Calculated properties

Calculations on orthorhombic Co3Pd (space group Imm2) with MEAM (force field) yield a lowest optical-branch frequency at the BZ center (negative for an imaginary mode) of 140.5 cm⁻¹.
Calculations on tetragonal Fe3CoPdNi (space group P4mm) with EAM (force field) (remark: doubtful: it relaxed to a cell whose proportions differ from the given one's by over 8%) yield a lowest optical-branch frequency at the BZ center (negative for an imaginary mode) of 117.9 cm⁻¹.
Calculations on orthorhombic ZrHf2MoSi8 (space group C222) with PET-OMAD-S (machine-learned potential) yield a lowest optical-branch frequency at the BZ center (negative for an imaginary mode) of 122.4 cm⁻¹.
Calculations on tetragonal ordered InP0.5Sb0.5 (space group P-4m2) (shear strain of +2.4% between the [100] and [001] directions) with PBEsol yield a lowest optical-branch frequency at the BZ center (negative for an imaginary mode) of 43.92 cm⁻¹.
With PBEsol, we obtain for tetragonal BaCuTeF (space group P4/nmm) a lowest optical-branch frequency at the BZ center (negative for an imaginary mode) of -33.26 cm⁻¹.
Calculations on tetragonal TaNbS5 (space group I4mm) with MACE-MPA-0 (machine-learned potential) yield a lowest optical-branch frequency at the BZ center (negative for an imaginary mode) of -91.14 cm⁻¹.
With r2SCAN, we obtain for L12 Pt3Sn (space group Pm-3m) (at 5 GPa) a lowest optical-branch frequency at the BZ center (negative for an imaginary mode) of 94.13 cm⁻¹.
Calculations on trigonal ordered HgS0.5Se0.5 (space group P3m1) (biaxial ε_∥ = -2.25%, (0001) plane) with PET-OMat-S (machine-learned potential) yield a lowest optical-branch frequency at the BZ center (negative for an imaginary mode) of 22.51 cm⁻¹.
With PBEsol, we obtain for trigonal ordered Na0.5Li2.5P (space group P3m1) (ε_biax = +2% in the (0001) plane, all other strains zero) a lowest optical-branch frequency at the BZ center (negative for an imaginary mode) of 108.4 cm⁻¹, an average ε_∞ of 6.958 and a directionally averaged long-wavelength refractive index of 2.638.
With PBEsol, we obtain for rhombohedral Sr2BiTaO6 (space group R-3) a lowest optical-branch frequency at the BZ center (negative for an imaginary mode) of 46.81 cm⁻¹, an average ε_∞ of 5.533, a directionally averaged long-wavelength refractive index of 2.352 and a linear birefringence (e-ray index minus o-ray index) of -0.040.
With PBE+D3(BJ), we obtain for 1T-HfSe2 (shear strain of +2.25% between the [11-20] and [0001] directions) a lowest optical-branch frequency at the BZ center (negative for an imaginary mode) of 95.93 cm⁻¹.
With GFN1-xTB (tight binding), we obtain for zinc-blende AlP (biaxial ε_∥ = -2%, (110) plane) a lowest optical-branch frequency at the BZ center (negative for an imaginary mode) of 376.9 cm⁻¹.